DFT results

formula & symmetry & functional & splitting of the top two valence bands [eV] \\
\hline
Fr$_{5}$Br$_{4}$Cl & Immm, no. 71 & r2SCAN+rVV10 & 0.00 \\
Sr$_{6}$Te$_{5}$ & C2/m, no. 12 & r2SCAN+rVV10 & 2.24 \\